Calculated properties

| compound | space group | system | theory | modulus of rigidity [GPa] | modulus of elasticity in tension [GPa] |
|---|---|---|---|---|---|
| CrSiP2N6 | C2/c | - | r²SCAN | 137 | 341 |
| tetragonal IrMgRuSb | P4/nmm | - | r²SCAN | 65 | 175 |
| monoclinic Ge2RuSc2 | C2/m | - | r²SCAN | 61 | 156 |
| orthorhombic CsLiSe3Zr | Cmcm | NSP calculation | r²SCAN | 22 | 54 |